Calculated properties

We ran r²SCAN+D4 on Ag3In2GaO6 (C2/m) and found that its highest phonon frequency at q = 0 for the cell used in the calculation is 639.5 cm^-1 and its formation energy referenced to the R-3m phases of AgInO2 and AgGaO2 is 13.94 meV/atom. When BeMg3SeS3 (Cm) is calculated with r²SCAN, the highest phonon frequency at q = 0 for the cell used in the calculation is 478.8 cm^-1. We ran r²SCAN on GdCo2Si2 (P4/mmm) (on the lattice of GdIr2Si2) (remark: doubtful) and found that its highest phonon frequency at q = 0 for the cell used in the calculation is 351.3 cm^-1. We ran r²SCAN+D3(BJ)-ATM on Na3AlP2 (Ibam) and found that its highest phonon frequency at q = 0 for the cell used in the calculation is 415.1 cm^-1. When SrZnPtO4 (P2/m) is calculated with r²SCAN+D3(BJ), the highest phonon frequency at q = 0 for the cell used in the calculation is 558.7 cm^-1 and the formation energy referenced to the Cmmm phases of Zn2PtO4 and Sr2PtO4 is -33.37 meV/atom. We ran SevenNet-0 (machine-learned potential) on NbMoV2C2 (P4mm) and found that its highest phonon frequency at q = 0 for the cell used in the calculation is 685.9 cm^-1. When Hg3Cu (Pm-3m) is calculated with MACE-MPA-0 (machine-learned potential), the highest phonon frequency at q = 0 for the cell used in the calculation is 113.6 cm^-1. When Ta2ZrCN2 (Pm) is calculated with MACE-MPA-0 (machine-learned potential), the highest phonon frequency at q = 0 for the cell used in the calculation is 544.0 cm^-1. We ran MACE-MPA-0 (machine-learned potential) on TiAu2 (I4/mmm) and found that its highest phonon frequency at q = 0 for the cell used in the calculation is 232.1 cm^-1. When NaLi2Au3C6 (R32) is calculated with SevenNet-l3i5+D3(BJ) (machine-learned potential), the highest phonon frequency at q = 0 for the cell used in the calculation is 1994 cm^-1 and the formation energy referenced to the P-6m2 phases of LiAuC2 and NaAuC2 is -3.968 meV/atom. When Y2Ga2AlBAs6 (C2) is calculated with HSE06, the highest phonon frequency at q = 0 for the cell used in the calculation is 505.9 cm^-1. We ran PBEsol on MgCdS2 (I-42d) and found that its highest phonon frequency at q = 0 for the cell used in the calculation is 349.3 cm^-1. When cubic LaFeO3 (Pm-3m) is calculated with SevenNet-l3i5 (machine-learned potential), the highest phonon frequency at q = 0 for the cell used in the calculation is 722.7 cm^-1. We ran MACE-MPA-0 (machine-learned potential) on VAuAl (Cmcm) and found that its highest phonon frequency at q = 0 for the cell used in the calculation is 263.5 cm^-1. When CsLi2Cl3 (Immm) is calculated with SevenNet-0+D3(BJ) (machine-learned potential) (remark: doubtful: it relaxed to a cell whose proportions differ from the given one's by over 8%), the highest phonon frequency at q = 0 for the cell used in the calculation is 355.1 cm^-1. We ran PET-MAD-S 1.6 (machine-learned potential) on LuScHfC2 (Imm2) and found that its highest phonon frequency at q = 0 for the cell used in the calculation is 587.5 cm^-1 and its formation energy referenced to the Immm phases of Sc2HfC2 and Lu2HfC2 is 6.971 meV/atom. We ran r²SCAN on NbVCl6 (I4/mmm) (remark: not the ground state) and found that its highest phonon frequency at q = 0 for the cell used in the calculation is 393.1 cm^-1 and its largest local magnetic moment (spin contribution) is 2.431 μ_B. We ran PET-OMat-S (machine-learned potential) on Co2HfV (P4/mmm) and found that its highest phonon frequency at q = 0 for the cell used in the calculation is 223.4 cm^-1 and its formation energy referenced to the Pm-3m phases of CoV and CoHf is 73.91 meV/atom. We ran HSE06 on ordered In0.25Al0.75P0.5Sb0.5 (Cm) and found that its highest phonon frequency at q = 0 for the cell used in the calculation is 394.7 cm^-1. When Li4CuNBrCl (Imm2) is calculated with r²SCAN, the highest phonon frequency at q = 0 for the cell used in the calculation is 763.9 cm^-1 and the formation energy referenced to the Immm phases of Li4CuNBr2 and Li4CuNCl2 is 3.784 meV/atom. We ran PBEsol+D3(BJ) on CsRbInBr5 (Pmmm) and found that its highest phonon frequency at q = 0 for the cell used in the calculation is 200.7 cm^-1. We ran r²SCAN on FrCsAgInCl6 (F-43m) and found that its highest phonon frequency at q = 0 for the cell used in the calculation is 278.6 cm^-1 and its formation energy referenced to the Fm-3m phases of Fr2AgInCl6 and Cs2AgInCl6 is 0.235 meV/atom. When KTl2InF4 (Pm) is calculated with PET-MAD-S 1.6 (machine-learned potential), the highest phonon frequency at q = 0 for the cell used in the calculation is 291.6 cm^-1. We ran r²SCAN on GaVO4 (C2/m) and found that its highest phonon frequency at q = 0 for the cell used in the calculation is 964.3 cm^-1.